Calculations on Pt2Cu5Al (Pbam) with r2SCAN meta-GGA yield an imaginary part of the interband dielectric function at 0.5 eV of 86, an imaginary part of the interband dielectric function at 0.75 eV of 73, an imaginary part of the interband dielectric function at 1 eV of 46, an imaginary part of the interband dielectric function at 1.25 eV of 30, an imaginary part of the interband dielectric function at 1.5 eV of 23 and an imaginary part of the interband dielectric function at 2 eV of 15.
With r²SCAN+rVV10, we obtain for Ba4IrBr4 (C2/m) an imaginary part of the interband dielectric function at 3 eV of 5.6 and an imaginary part of the interband dielectric function at 5 eV of 3.0.
Calculations on ZrRuIn5 (P4/mmm) with r2SCAN meta-GGA yield a ⟨V_Bader⟩(Zr) of 17.6 Å³, a ⟨V_Bader⟩(Ru) of 20.8 Å³ and a ⟨V_Bader⟩(In) of 22.6 Å³.
With r²SCAN+U, we obtain for Bi2CuPdO6 (P21/c) a Cu quadrupolar coupling magnitude of 81.9 MHz and a highest nuclear quadrupole resonance frequency of copper of 41.1 MHz.
With r2SCAN meta-GGA, we obtain for MnFeSn4 (I4/mcm) an enthalpy of formation of 0.1 eV atom⁻¹.
With r2SCAN meta-GGA, we obtain for ThCoSi3 (I4mm) a volume per atom of 16 Å³ per atom.
With r2SCAN meta-GGA, we obtain for Nb2Te4O13 (P-1) an electron band mass of 3.00 m_e.
Calculations on Mg6NiCu5 (Immm) with r2SCAN meta-GGA yield a calculated band-gap energy of 0.0 eV.